First-principles data

* the reaction CH3CH(CH3)OH* → CH3CH(CH2)OH* + H* on Ir(111) precovered with 1.9 (MeCp) per nm², 1.61 nm² cell: harmonic transition-state theory on optB88-vdW//rev-vdW-DF2 (remark: the same calculation in rev-vdW-DF2 missed its lab check on clean surfaces' barriers; may be too fast, as any rise to the separated fragments isn't counted) log10 k_f(200 °C) in s⁻¹ 3.6, log10 k_f(300 °C) in s⁻¹ 5.0, log10 k_f(400 °C) in s⁻¹ 6.0
* splitting of MoO₂(CH₃)I* into co-products MoO₂I* and CH₃* on the (111) face of molybdenum: harmonic transition-state theory on r²SCAN+rVV10//rev-vdW-DF2 (remark: the same calculation in rev-vdW-DF2 missed its lab check on barriers) log10 k_f(200 °C) in s⁻¹ 12.5, log10 k_f(300 °C) in s⁻¹ 12.6, log10 k_f(400 °C) in s⁻¹ 12.6